Relaxed structures from a DFT study of Cu on Al's site in GaAlSb2 (P-4m2)

They can include metastable forms and reference structures, such as a clean host or a free molecule. Learned potentials proposed many of the starting structures, and made any amorphous part.

A periodic cell (Al11CuGa12Sb24, charge -2), relaxed in r2SCAN+rVV10 with forces of up to 0.13 eV/Å left:
48
Lattice="-4.3383 -8.6766 -6.1288 4.3383 -8.6766 6.1288 -8.6766 4.3383 6.1288" pbc="T T T"
Al -6.462 -6.504 -3.114
Cu -2.166 -6.513 -3.058
Al -2.172 -10.817 -3.011
Sb -2.167 -8.57 -1.629
Sb -2.162 -4.452 -1.63
Sb -2.166 -13.024 -1.528
Sb -6.488 -8.653 -1.519
Sb -6.488 -4.358 -1.523
Ga -0.02 -17.285 0.042
Ga -0.018 -13.088 0.048
Ga -8.68 -8.653 -0.011
Ga -4.262 -8.691 -0.032
Ga -0.074 -8.702 -0.037
Ga -8.643 -4.275 0.038
Ga -4.262 -4.311 -0.046
Ga -0.077 -4.301 -0.027
Sb 0.011 -10.861 1.513
Sb -4.343 -10.847 1.532
Sb -8.686 -6.492 1.532
Sb -4.34 -6.498 1.494
Sb 0.001 -6.506 1.479
Sb -4.334 -2.166 1.53
Sb 0.019 -2.149 1.524
Sb 0.13 -15.19 1.619
Sb -8.796 -2.171 1.618
Al -2.163 -6.505 3.04
Al -6.547 -2.16 3.021
Al -6.509 -10.853 3.092
Al -2.155 -10.865 3.066
Al 2.151 -10.881 3.115
Al -6.501 -6.512 3.067
Al 2.15 -6.509 3.052
Al -2.155 -2.145 3.067
Sb -6.505 -13.022 4.638
Sb -6.511 -8.675 4.626
Sb -2.172 -8.672 4.59
Sb 2.172 -8.674 4.595
Sb -6.53 -4.326 4.596
Sb -2.179 -4.336 4.596
Sb -6.533 -0.007 4.607
Ga 0 -8.675 6.125
Ga -4.358 -4.348 6.132
Ga -0.003 -4.34 6.13
Ga -4.321 -8.742 6.167
Sb -4.335 -2.161 7.648
Sb -4.362 -6.523 7.655
Sb -0.012 -6.508 7.662
Al -2.19 -6.503 9.207

A periodic cell (Al11CuGa12Sb24), relaxed in r2SCAN+rVV10 with forces of up to 0.14 eV/Å left:
48
Lattice="-4.3383 -8.6766 -6.1288 4.3383 -8.6766 6.1288 -8.6766 4.3383 6.1288" pbc="T T T"
Al -6.481 -6.514 -3.115
Al -2.169 -10.768 -3.045
Sb -2.175 -8.522 -1.551
Sb -2.163 -4.482 -1.551
Sb -2.165 -12.993 -1.516
Sb -6.498 -8.653 -1.503
Sb -6.494 -4.36 -1.514
Ga -0.005 -17.296 0.02
Ga -0.014 -13.085 0.029
Ga -8.678 -8.665 -0.004
Ga -4.297 -8.683 -0.007
Ga -0.041 -8.678 -0.019
Ga -8.643 -4.28 0.025
Ga -4.296 -4.335 -0.024
Ga -0.031 -4.329 -0.018
Sb -4.335 -10.859 1.54
Sb 0.004 -10.872 1.515
Sb -8.68 -6.484 1.544
Sb -4.359 -6.504 1.539
Sb 0.007 -6.506 1.532
Sb -4.33 -2.162 1.536
Sb 0.003 -2.141 1.535
Sb 0.113 -15.191 1.643
Sb -8.791 -2.168 1.64
Al -6.535 -2.166 3.018
Al -6.501 -10.853 3.084
Al -2.152 -10.865 3.064
Al 2.165 -10.922 3.067
Al -6.515 -6.51 3.091
Al -2.174 -6.504 3.054
Al 2.167 -6.506 3.062
Cu -10.844 -2.167 3.052
Al -2.164 -2.152 3.074
Sb -6.495 -13.024 4.646
Sb -6.512 -8.689 4.641
Sb -2.174 -8.681 4.598
Sb 2.18 -8.705 4.607
Sb -6.524 -4.321 4.617
Sb -2.182 -4.339 4.612
Sb -6.515 -0.005 4.618
Ga -4.32 -8.744 6.146
Ga 0.002 -8.685 6.108
Ga -4.355 -4.343 6.132
Ga -0.004 -4.338 6.118
Sb -4.343 -6.536 7.659
Sb -0.009 -6.514 7.657
Sb -4.333 -2.167 7.668
Al -2.176 -6.508 9.198

A periodic cell (Al11CuGa12Sb24, atomic moments summing to 1.1 μB), relaxed in r2SCAN+rVV10 with forces of up to 0.14 eV/Å left:
48
Lattice="-4.3383 -8.6766 -6.1288 4.3383 -8.6766 6.1288 -8.6766 4.3383 6.1288" pbc="T T T"
Al -2.167 -10.844 -3.058
Al -6.517 -6.495 -3.099
Sb -2.165 -8.587 -1.639
Sb -2.159 -4.441 -1.633
Sb -2.157 -13.024 -1.507
Sb -6.5 -8.664 -1.543
Sb -6.521 -4.334 -1.512
Ga -4.294 -8.679 -0.059
Ga -0.055 -8.685 -0.058
Ga -4.293 -4.351 -0.068
Ga -0.04 -4.349 -0.054
Ga -0.009 -17.29 0.054
Ga -0.005 -13.062 0.052
Ga -8.675 -4.29 0.055
Sb -4.338 -10.841 1.509
Sb -0.004 -10.848 1.522
Sb -8.672 -6.511 1.523
Sb -4.341 -6.515 1.492
Sb -0.013 -6.521 1.498
Sb -4.305 -2.186 1.499
Sb 0.016 -2.168 1.5
Sb 0.094 -15.173 1.665
Sb -8.753 -2.162 1.658
Al 2.155 -6.504 3.046
Cu -10.839 -2.175 3.048
Al -6.488 -2.182 3.022
Al -2.147 -2.168 3.049
Al -6.501 -10.834 3.076
Al -2.176 -10.838 3.067
Al 2.152 -10.844 3.091
Al -6.502 -6.514 3.068
Al -2.179 -6.512 3.051
Sb -6.503 -8.679 4.643
Sb -2.186 -8.674 4.622
Sb 2.171 -8.657 4.632
Sb -6.509 -4.337 4.604
Sb -2.175 -4.341 4.595
Sb -6.507 -0.016 4.599
Sb -6.508 -12.991 4.651
Ga -0.008 -8.671 6.134
Ga -4.341 -4.34 6.127
Ga -0.006 -4.336 6.118
Ga -4.332 -0.002 6.111
Ga -4.34 -8.71 6.189
Sb -4.351 -6.504 7.677
Sb -0.034 -6.496 7.664
Sb -4.333 -2.168 7.654
Al -2.188 -6.491 9.227

A periodic cell (Al11CuGa12Sb24, charge -1, atomic moments summing to 0.6 μB), relaxed in r2SCAN+rVV10 with forces of up to 0.14 eV/Å left:
48
Lattice="-4.3383 -8.6766 -6.1288 4.3383 -8.6766 6.1288 -8.6766 4.3383 6.1288" pbc="T T T"
Al -6.476 -6.505 -3.119
Al -2.178 -10.792 -3.043
Sb -2.182 -8.544 -1.6
Sb -2.174 -4.465 -1.6
Sb -2.176 -13.006 -1.534
Sb -6.5 -8.652 -1.52
Sb -6.502 -4.354 -1.526
Ga -0.021 -17.291 0.021
Ga -0.024 -13.086 0.025
Ga -4.289 -8.686 -0.026
Ga -0.066 -8.691 -0.042
Ga -8.652 -4.277 0.026
Ga -4.29 -4.319 -0.042
Ga -0.063 -4.317 -0.034
Sb -4.346 -10.852 1.528
Sb -0.003 -10.866 1.502
Sb -8.686 -6.487 1.531
Sb -4.354 -6.498 1.506
Sb -0.009 -6.507 1.494
Sb -4.335 -2.161 1.526
Sb 0.003 -2.147 1.518
Sb 0.114 -15.189 1.619
Sb -8.795 -2.166 1.619
Al -2.177 -6.502 3.042
Al 2.147 -6.506 3.044
Al -6.544 -2.16 3.011
Al -2.161 -10.859 3.059
Al 2.149 -10.899 3.076
Al -6.513 -10.85 3.079
Al -6.51 -6.508 3.071
Cu -10.844 -2.173 3.052
Al -2.163 -2.148 3.064
Sb -6.508 -13.018 4.634
Sb -6.517 -8.679 4.624
Sb -2.18 -8.673 4.589
Sb 2.167 -8.688 4.591
Sb -6.532 -4.32 4.597
Sb -2.185 -4.335 4.597
Sb -6.531 -0.004 4.603
Ga -0.005 -8.676 6.112
Ga -4.362 -4.342 6.123
Ga -0.009 -4.339 6.119
Ga -4.347 0.02 6.113
Ga -4.329 -8.738 6.151
Sb -4.359 -6.525 7.649
Sb -4.342 -2.161 7.648
Sb -0.017 -6.509 7.657
Al -2.192 -6.501 9.198

A periodic cell (Al11CuGa12Sb24, charge +2), relaxed in r2SCAN+rVV10 with forces of up to 0.13 eV/Å left:
48
Lattice="-4.3383 -8.6766 -6.1288 4.3383 -8.6766 6.1288 -8.6766 4.3383 6.1288" pbc="T T T"
Ga -4.343 -8.612 -6.058
Al -6.559 -6.485 -3.082
Sb -2.155 -8.619 -1.654
Sb -6.499 -8.679 -1.562
Sb -2.164 -4.431 -1.64
Sb -2.153 -13.03 -1.483
Sb -6.545 -4.312 -1.484
Ga -4.303 -8.683 -0.088
Ga -4.313 -4.38 -0.082
Ga -0.002 -13.033 0.064
Ga -8.698 -4.308 0.083
Sb -4.335 -10.837 1.505
Sb -0.022 -10.831 1.547
Sb -8.65 -6.54 1.524
Sb -4.336 -6.537 1.486
Sb -0.019 -6.537 1.512
Sb -4.283 -2.194 1.483
Sb 0.017 -2.188 1.481
Sb 0.078 -15.151 1.72
Sb -8.723 -2.157 1.714
Al -10.835 -6.546 3.029
Al -6.444 -2.21 3.025
Al -2.135 -2.195 3.032
Al -6.493 -10.815 3.077
Al -2.199 -10.811 3.081
Al 2.142 -10.802 3.089
Al -6.489 -6.529 3.069
Al -2.188 -6.521 3.055
Cu -10.836 -2.186 3.057
Sb -6.485 -4.359 4.619
Sb -2.17 -4.351 4.601
Sb -6.484 -0.026 4.597
Sb -6.509 -12.962 4.682
Sb -6.497 -8.683 4.682
Sb -2.203 -8.669 4.668
Sb 2.162 -8.633 4.681
Ga -8.712 -4.339 6.048
Ga -8.693 -0.054 6.043
Ga -4.322 -4.338 6.13
Ga -0.009 -4.33 6.112
Ga -4.313 -0.034 6.099
Ga -4.354 -8.685 6.227
Ga -0.023 -8.658 6.153
Sb -4.348 -6.487 7.716
Sb -0.056 -6.478 7.681
Sb -4.327 -2.178 7.672
Al -6.518 -2.165 9.169
Al -2.192 -6.478 9.257

A periodic cell (Al11CuGa12Sb24, charge +1, atomic moments summing to 0.6 μB), relaxed in r2SCAN+rVV10 with forces of up to 0.14 eV/Å left:
48
Lattice="-4.3383 -8.6766 -6.1288 4.3383 -8.6766 6.1288 -8.6766 4.3383 6.1288" pbc="T T T"
Al -6.52 -6.5 -3.098
Sb -2.162 -8.569 -1.605
Sb -2.16 -4.457 -1.596
Sb -2.158 -13.016 -1.499
Sb -6.501 -8.665 -1.531
Sb -6.521 -4.337 -1.5
Ga -4.302 -8.679 -0.05
Ga -4.303 -4.357 -0.055
Ga -0.005 -17.294 0.043
Ga -0.006 -13.06 0.044
Ga -0.041 -8.677 -0.047
Ga -8.675 -4.293 0.052
Sb -0.007 -10.855 1.531
Sb -4.332 -10.847 1.517
Sb -8.667 -6.509 1.536
Sb -4.348 -6.52 1.512
Sb -0.009 -6.522 1.525
Sb -4.304 -2.182 1.513
Sb 0.011 -2.164 1.511
Sb 0.093 -15.174 1.679
Sb -8.757 -2.162 1.679
Cu -10.843 -2.174 3.048
Al -6.486 -2.187 3.025
Al 2.155 -10.86 3.079
Al -6.495 -10.834 3.074
Al -2.174 -10.839 3.071
Al -10.842 -6.49 3.06
Al -6.504 -6.517 3.081
Al -2.184 -6.513 3.058
Al -2.148 -2.173 3.056
Sb -2.186 -8.679 4.634
Sb 2.171 -8.667 4.643
Sb -6.506 -4.339 4.621
Sb -2.174 -4.346 4.608
Sb -6.502 -0.016 4.612
Sb -6.504 -12.991 4.659
Sb -6.502 -8.689 4.658
Ga -0.008 -8.675 6.132
Ga -4.338 -4.339 6.129
Ga -0.004 -4.336 6.117
Ga -8.702 -0.021 6.083
Ga -4.329 -0.007 6.115
Ga -4.338 -8.711 6.186
Sb -4.345 -6.509 7.687
Sb -0.031 -6.499 7.67
Sb -4.33 -2.171 7.668
Al -2.183 -6.495 9.226
Al -6.514 -2.167 9.178

A periodic cell (Al11CuGa12Sb24, charge +1, atomic moments summing to 1.7 μB), relaxed in r2SCAN+rVV10:
48
Lattice="-4.3383 -8.6766 -6.1288 4.3383 -8.6766 6.1288 -8.6766 4.3383 6.1288" pbc="T T T"
Ga -4.315 -8.652 -6.085
Al -6.473 -6.496 -3.059
Cu -2.164 -6.511 -3.02
Sb -2.148 -8.618 -1.601
Sb -2.2 -4.408 -1.593
Sb -2.165 -13.014 -1.5
Sb -6.499 -8.667 -1.52
Sb -6.518 -4.326 -1.497
Ga -4.336 -13.015 0.007
Ga 0.007 -13.024 0.028
Ga -4.296 -8.679 -0.041
Ga -0.024 -8.693 -0.031
Ga -0.044 -4.359 -0.036
Ga -8.694 -4.324 0.034
Ga -4.322 -4.335 -0.015
Sb -4.33 -10.835 1.52
Sb 0.002 -10.84 1.549
Sb -8.672 -6.516 1.526
Sb -4.321 -6.515 1.509
Sb -0.003 -6.521 1.52
Sb -4.352 -2.166 1.531
Sb -0.01 -2.179 1.522
Sb 0.115 -15.161 1.61
Sb -8.792 -2.183 1.609
Al -6.502 -10.839 3.067
Al -2.175 -10.84 3.079
Al 2.176 -10.842 3.089
Al -10.845 -6.514 3.061
Al -6.494 -6.515 3.054
Al -2.167 -6.514 3.069
Al -6.54 -2.181 3.066
Al -2.173 -2.165 3.068
Sb -6.506 -13.006 4.618
Sb -6.507 -8.673 4.621
Sb -2.188 -8.676 4.637
Sb 2.183 -8.658 4.645
Sb -6.503 -4.35 4.613
Sb -2.168 -4.336 4.608
Sb -6.521 -0.006 4.613
Ga 0.001 -8.679 6.135
Ga -4.328 -4.347 6.133
Ga -4.337 -0.012 6.121
Ga -4.36 -8.706 6.17
Sb -4.336 -6.511 7.67
Sb 0.01 -6.505 7.662
Sb -4.337 -2.172 7.659
Al -2.16 -6.51 9.209
Al -6.509 -2.166 9.188

A periodic cell (Al23CuGa24Sb48, atomic moments summing to 1.1 μB), relaxed in r2SCAN+rVV10:
96
Lattice="8.6766 0 -12.2576 4.3383 13.0149 -6.1288 8.6766 4.3383 12.2576" pbc="T T T"
Al 10.843 6.504 -15.312
Sb 15.183 13.085 -13.893
Sb 10.845 8.676 -13.774
Sb 10.855 13.012 -13.785
Ga 13.057 13.033 -12.307
Ga 8.681 0.035 -12.229
Ga 8.689 4.31 -12.214
Ga 8.675 8.678 -12.249
Ga 13.012 8.668 -12.248
Sb 13.03 10.857 -10.758
Sb 17.347 15.191 -10.767
Sb 8.785 2.158 -10.665
Sb 8.684 6.51 -10.724
Sb 13.003 6.493 -10.718
Sb 8.675 10.853 -10.732
Al 6.549 2.171 -9.202
Cu 10.856 2.182 -9.177
Al 10.838 6.492 -9.152
Al 15.186 10.842 -9.205
Al 6.506 10.85 -9.187
Al 10.855 10.857 -9.21
Al 15.185 15.177 -9.215
Sb 10.816 4.247 -7.741
Sb 6.515 4.337 -7.65
Sb 6.504 8.672 -7.65
Sb 10.85 8.689 -7.656
Sb 15.188 8.674 -7.659
Sb 10.858 13.012 -7.664
Sb 15.192 13.013 -7.661
Sb 6.509 13.01 -7.642
Ga 12.955 4.344 -6.176
Ga 8.713 4.368 -6.155
Ga 4.346 0.007 -6.134
Ga 4.334 8.68 -6.125
Ga 8.678 8.687 -6.127
Ga 13.018 8.681 -6.134
Ga 13.023 13.017 -6.139
Ga 17.354 13.012 -6.133
Ga 8.689 13.052 -6.119
Sb 4.337 2.174 -4.604
Sb 8.685 2.181 -4.636
Sb 4.336 6.506 -4.604
Sb 8.669 6.513 -4.603
Sb 13.011 6.507 -4.621
Sb 4.344 10.849 -4.607
Sb 13.025 10.849 -4.605
Sb 17.357 10.847 -4.605
Sb 8.677 10.855 -4.613
Sb 13.003 15.187 -4.614
Sb 17.346 15.184 -4.61
Al 2.166 2.164 -3.054
Al 6.517 2.169 -3.078
Al 6.5 6.5 -3.057
Al 10.848 6.507 -3.077
Al 15.179 6.505 -3.069
Al 10.846 10.844 -3.073
Al 15.193 10.841 -3.056
Al 15.175 15.182 -3.068
Al 19.524 15.182 -3.072
Al 6.51 10.853 -3.049
Sb 2.169 4.334 -1.511
Sb 6.496 4.321 -1.514
Sb 10.846 4.332 -1.538
Sb 15.188 4.338 -1.525
Sb 6.502 8.664 -1.517
Sb 10.85 8.672 -1.529
Sb 15.195 8.667 -1.508
Sb 10.84 13.017 -1.535
Sb 15.185 13.016 -1.518
Ga 8.638 13.025 -0.053
Ga 4.322 4.299 0.041
Ga 8.678 4.337 -0.014
Ga 13.017 4.337 -0.011
Ga 8.677 8.672 -0.007
Ga 13.016 8.676 -0.004
Ga 13.007 13.019 -0.006
Sb 8.687 6.504 1.52
Sb 13.033 6.508 1.517
Sb 8.671 10.856 1.498
Sb 13.01 10.853 1.518
Sb 13.011 15.186 1.523
Sb 4.222 2.138 1.576
Al 6.464 2.165 3.036
Al 10.835 10.848 3.05
Al 6.509 6.498 3.059
Al 10.857 6.501 3.062
Al 15.18 10.843 3.059
Al 10.835 15.184 3.053
Sb 6.483 4.325 4.598
Sb 10.844 4.335 4.611
Sb 10.842 8.676 4.598
Sb 10.846 13.014 4.598
Ga 8.664 4.336 6.12
Ga 8.675 8.674 6.128
Ga 13.015 8.679 6.122
Sb 8.676 6.507 7.651

A periodic cell (Al23CuGa24Sb48, charge -1, atomic moments summing to 0.6 μB), relaxed in r2SCAN+rVV10:
96
Lattice="8.6766 0 -12.2576 4.3383 13.0149 -6.1288 8.6766 4.3383 12.2576" pbc="T T T"
Al 10.862 10.847 -15.325
Sb 15.214 13.108 -13.887
Sb 10.842 8.671 -13.779
Sb 10.855 13.024 -13.792
Ga 13.011 8.669 -12.252
Ga 13.069 13.041 -12.317
Ga 8.662 0.061 -12.231
Ga 8.659 4.277 -12.221
Sb 13.028 10.865 -10.761
Sb 17.362 15.199 -10.754
Sb 8.687 6.49 -10.738
Sb 12.999 6.486 -10.734
Sb 8.675 10.849 -10.74
Sb 8.787 2.159 -10.649
Al 6.544 2.171 -9.243
Cu 10.85 2.169 -9.211
Al 6.514 6.502 -9.198
Al 10.836 6.468 -9.161
Al 15.189 10.84 -9.201
Al 6.505 10.857 -9.189
Al 10.851 10.853 -9.209
Sb 10.849 4.22 -7.746
Sb 6.524 4.328 -7.663
Sb 6.51 8.676 -7.657
Sb 10.847 8.679 -7.669
Sb 15.183 8.671 -7.652
Sb 10.848 13.013 -7.658
Sb 15.194 13.015 -7.659
Sb 6.504 13.013 -7.638
Ga 8.732 4.36 -6.176
Ga 12.949 4.356 -6.171
Ga 4.347 0.004 -6.14
Ga 4.355 4.337 -6.143
Ga 4.342 8.687 -6.124
Ga 8.679 8.687 -6.127
Ga 13.007 8.671 -6.132
Ga 13.02 13.021 -6.138
Ga 17.361 13.013 -6.127
Ga 8.684 13.067 -6.109
Sb 4.343 2.174 -4.608
Sb 8.678 2.186 -4.629
Sb 4.342 6.507 -4.611
Sb 8.67 6.507 -4.608
Sb 13.023 6.504 -4.61
Sb 17.357 10.844 -4.603
Sb 4.349 10.863 -4.617
Sb 8.674 10.863 -4.618
Sb 13.012 10.853 -4.618
Sb 13.018 15.188 -4.604
Sb 17.362 15.19 -4.606
Al 2.173 2.159 -3.058
Al 6.518 2.168 -3.071
Al 10.851 2.166 -3.087
Al 2.174 6.492 -3.058
Al 6.503 6.506 -3.058
Al 10.848 6.517 -3.074
Al 15.179 6.505 -3.064
Al 15.18 10.838 -3.069
Al 6.509 10.878 -3.051
Al 10.839 10.856 -3.072
Al 15.19 15.18 -3.067
Sb 2.158 4.326 -1.51
Sb 6.495 4.328 -1.508
Sb 10.854 4.339 -1.539
Sb 15.19 4.333 -1.532
Sb 6.504 8.679 -1.522
Sb 10.846 8.686 -1.525
Sb 15.19 8.675 -1.525
Sb 10.839 13.022 -1.522
Sb 15.178 13.01 -1.525
Ga 4.319 4.271 0.041
Ga 8.685 4.331 -0.012
Ga 13.022 4.342 -0.009
Ga 8.675 8.678 -0.001
Ga 13.017 8.672 -0.005
Ga 8.631 13.024 -0.035
Ga 13.003 13.016 -0.005
Ga 17.347 13.004 0.006
Sb 8.669 6.503 1.517
Sb 13.014 6.509 1.525
Sb 13.016 10.847 1.52
Sb 8.681 10.859 1.512
Sb 13.015 15.189 1.521
Sb 4.254 2.135 1.623
Al 6.483 2.169 3.038
Al 6.497 6.495 3.061
Al 10.843 6.505 3.054
Al 10.846 10.847 3.059
Al 10.837 15.184 3.054
Sb 6.493 4.331 4.609
Sb 10.845 4.338 4.601
Sb 10.851 8.675 4.599
Sb 10.85 13.017 4.603
Ga 8.667 4.339 6.119
Ga 8.682 8.671 6.127
Sb 8.679 6.507 7.655

A periodic cell (Al23CuGa24Sb48, charge +1, atomic moments summing to 0.6 μB), relaxed in r2SCAN+rVV10 with forces of up to 0.14 eV/Å left:
96
Lattice="8.6766 0 -12.2576 4.3383 13.0149 -6.1288 8.6766 4.3383 12.2576" pbc="T T T"
Al 10.84 6.499 -15.314
Sb 15.217 13.076 -13.903
Sb 10.842 8.668 -13.778
Sb 10.855 13.012 -13.797
Ga 13.005 8.677 -12.26
Ga 13.052 13.066 -12.329
Ga 8.683 0.041 -12.223
Ga 8.674 4.321 -12.221
Sb 13.039 10.867 -10.78
Sb 17.348 15.196 -10.766
Sb 8.778 2.164 -10.662
Sb 8.679 6.513 -10.734
Sb 12.996 6.49 -10.718
Sb 8.676 10.852 -10.741
Al 6.529 2.181 -9.213
Cu 10.852 2.179 -9.198
Al 10.822 6.498 -9.162
Al 15.184 10.849 -9.212
Al 6.506 10.851 -9.189
Al 10.852 10.866 -9.225
Al 15.184 15.178 -9.211
Sb 10.809 4.236 -7.754
Sb 6.506 4.337 -7.655
Sb 6.504 8.67 -7.654
Sb 10.855 8.688 -7.666
Sb 15.188 8.676 -7.666
Sb 10.863 13.01 -7.668
Sb 15.194 13.011 -7.662
Sb 6.512 13.007 -7.639
Ga 12.953 4.341 -6.189
Ga 8.693 4.377 -6.164
Ga 8.674 8.681 -6.14
Ga 13.016 8.68 -6.142
Ga 8.688 13.035 -6.12
Ga 13.023 13.013 -6.139
Ga 17.355 13.011 -6.131
Sb 4.335 2.172 -4.611
Sb 8.691 2.19 -4.641
Sb 4.337 6.502 -4.606
Sb 8.666 6.509 -4.604
Sb 13.006 6.503 -4.63
Sb 4.349 10.845 -4.611
Sb 8.686 10.836 -4.618
Sb 13.026 10.843 -4.611
Sb 17.358 10.843 -4.607
Sb 13.011 15.181 -4.617
Sb 17.351 15.182 -4.611
Al 2.163 2.16 -3.057
Al 6.508 2.17 -3.081
Al 6.489 6.493 -3.051
Al 10.845 6.504 -3.079
Al 15.176 6.498 -3.077
Al 6.514 10.849 -3.061
Al 10.849 10.841 -3.075
Al 15.19 10.837 -3.061
Al 15.179 15.182 -3.07
Al 19.526 15.181 -3.077
Sb 2.164 4.323 -1.508
Sb 6.485 4.305 -1.497
Sb 10.846 4.331 -1.537
Sb 15.191 4.34 -1.52
Sb 6.507 8.658 -1.513
Sb 10.85 8.668 -1.531
Sb 15.189 8.659 -1.515
Sb 10.859 13.007 -1.53
Sb 15.181 13.01 -1.526
Ga 8.675 4.336 -0.012
Ga 13.017 4.337 -0.011
Ga 8.68 8.673 -0.008
Ga 13.011 8.677 -0.009
Ga 8.659 13.033 -0.048
Ga 13.017 13.019 0
Ga 17.343 13.025 -0.006
Ga 4.296 4.294 0.057
Sb 8.684 6.5 1.519
Sb 13.022 6.507 1.511
Sb 13.012 10.847 1.514
Sb 8.674 10.852 1.494
Sb 13.014 15.188 1.522
Sb 4.241 2.1 1.592
Al 6.482 2.16 3.044
Al 10.838 10.853 3.046
Al 6.505 6.503 3.055
Al 10.852 6.505 3.059
Al 15.174 10.846 3.055
Al 10.84 15.186 3.056
Sb 6.486 4.324 4.595
Sb 10.843 4.335 4.605
Sb 10.841 8.679 4.591
Sb 10.845 13.015 4.597
Ga 8.666 4.339 6.119
Ga 13.017 4.349 6.116
Ga 8.675 8.677 6.121
Ga 13.005 8.682 6.12
Ga 13.009 13.015 6.128
Sb 8.677 6.509 7.645

A periodic cell (Al23CuGa24Sb48, charge -2), relaxed in r2SCAN+rVV10:
96
Lattice="8.6766 0 -12.2576 4.3383 13.0149 -6.1288 8.6766 4.3383 12.2576" pbc="T T T"
Al 10.865 10.854 -15.313
Sb 15.179 13.125 -13.877
Sb 10.848 8.677 -13.772
Sb 10.868 13.03 -13.781
Ga 8.696 13.017 -12.264
Ga 13.087 12.999 -12.295
Ga 8.666 0.067 -12.212
Ga 8.666 4.27 -12.208
Ga 8.678 8.664 -12.237
Ga 13.019 8.661 -12.236
Sb 17.346 15.182 -10.768
Sb 8.693 6.489 -10.726
Sb 12.995 6.482 -10.733
Sb 8.676 10.849 -10.727
Sb 13.013 10.845 -10.734
Sb 8.79 2.166 -10.638
Al 6.55 2.17 -9.239
Cu 10.846 2.166 -9.191
Al 6.521 6.504 -9.187
Al 10.853 10.849 -9.186
Al 15.184 10.834 -9.193
Al 6.507 10.863 -9.175
Al 10.847 6.471 -9.139
Sb 10.84 4.226 -7.75
Sb 6.529 4.326 -7.655
Sb 10.846 13.02 -7.656
Sb 15.191 13.015 -7.659
Sb 6.512 8.679 -7.644
Sb 10.84 8.682 -7.649
Sb 15.18 8.669 -7.642
Sb 6.511 13.021 -7.62
Ga 8.748 4.356 -6.168
Ga 12.934 4.353 -6.171
Ga 4.362 4.334 -6.134
Ga 4.343 8.691 -6.111
Ga 8.682 8.696 -6.106
Ga 13.004 8.677 -6.115
Ga 13.018 13.025 -6.138
Ga 17.357 13.014 -6.127
Ga 8.697 13.094 -6.087
Sb 4.344 2.168 -4.598
Sb 8.682 2.17 -4.639
Sb 4.34 6.505 -4.602
Sb 8.674 6.509 -4.606
Sb 13.015 6.501 -4.603
Sb 17.357 10.844 -4.595
Sb 4.356 10.864 -4.599
Sb 8.659 10.876 -4.606
Sb 13.009 10.858 -4.604
Sb 13.02 15.186 -4.599
Sb 17.368 15.186 -4.601
Al 6.535 2.17 -3.074
Al 10.846 2.168 -3.089
Al 6.516 6.507 -3.058
Al 10.843 6.522 -3.065
Al 15.173 6.511 -3.054
Al 15.177 10.847 -3.059
Al 10.829 10.862 -3.065
Al 15.192 15.184 -3.063
Al 2.176 2.168 -3.043
Al 2.175 6.493 -3.044
Al 6.511 10.885 -3.013
Sb 2.168 4.333 -1.494
Sb 6.506 4.336 -1.527
Sb 10.851 4.338 -1.535
Sb 15.193 4.332 -1.523
Sb 6.501 8.675 -1.521
Sb 10.838 8.689 -1.516
Sb 15.192 8.682 -1.515
Sb 10.821 13.032 -1.524
Sb 15.182 13.017 -1.512
Ga 4.355 4.267 0.037
Ga 8.68 4.331 -0.01
Ga 13.019 4.341 -0.008
Ga 8.666 8.674 0.012
Ga 13.014 8.672 0
Ga 8.599 13.001 -0.044
Ga 12.991 13.013 -0.007
Sb 8.666 6.497 1.528
Sb 13.011 6.504 1.531
Sb 13.019 10.845 1.528
Sb 8.681 10.851 1.526
Sb 13.014 15.181 1.529
Sb 4.226 2.173 1.618
Al 6.466 2.171 3.016
Al 10.822 15.188 3.05
Al 6.487 6.494 3.067
Al 10.839 6.503 3.066
Al 10.845 10.842 3.069
Sb 6.481 4.323 4.606
Sb 10.844 4.337 4.616
Sb 10.852 8.673 4.615
Sb 10.852 13.02 4.607
Ga 8.652 4.335 6.123
Ga 8.676 8.668 6.14
Sb 8.678 6.499 7.667

A periodic cell (Al11CuGa12Sb24, net moment 2 μB), relaxed in HSE06:
48
Lattice="-4.3383 -8.6766 -6.1288 4.3383 -8.6766 6.1288 -8.6766 4.3383 6.1288" pbc="T T T"
Al -6.53 -6.495 -3.091
Sb -6.506 -8.668 -1.55
Sb -2.161 -8.613 -1.623
Sb -2.16 -4.415 -1.62
Sb -2.168 -13.02 -1.514
Sb -6.526 -4.329 -1.516
Ga -4.307 -8.674 -0.055
Ga -0.037 -8.68 -0.05
Ga -4.306 -4.355 -0.057
Ga -0.008 -17.298 0.046
Ga -0.009 -13.053 0.04
Ga -8.683 -4.297 0.054
Sb -4.334 -10.84 1.51
Sb -0.013 -10.847 1.526
Sb -8.662 -6.515 1.528
Sb -4.338 -6.518 1.504
Sb -0.01 -6.519 1.515
Sb -4.302 -2.18 1.499
Sb 0.008 -2.171 1.506
Sb 0.061 -15.172 1.655
Sb -8.723 -2.163 1.658
Cu -10.845 -2.176 3.043
Al -6.474 -2.182 3.031
Al -6.498 -10.831 3.071
Al -2.179 -10.836 3.069
Al 2.155 -10.838 3.073
Al -10.84 -6.51 3.054
Al -6.497 -6.515 3.071
Al -2.179 -6.512 3.057
Al -2.151 -2.17 3.051
Sb -6.507 -12.989 4.635
Sb -6.504 -8.682 4.634
Sb -2.19 -8.677 4.619
Sb 2.166 -8.662 4.626
Sb -6.499 -4.34 4.599
Sb -2.175 -4.341 4.59
Sb -6.497 -0.012 4.592
Ga -0.013 -8.668 6.131
Ga -4.338 -4.336 6.128
Ga -0.012 -4.338 6.121
Ga -8.702 -0.014 6.078
Ga -4.33 -0.006 6.117
Ga -4.344 -8.705 6.189
Sb -4.343 -6.5 7.676
Sb -0.034 -6.498 7.665
Sb -4.332 -2.169 7.661
Al -2.185 -6.491 9.224
Al -6.516 -2.166 9.176
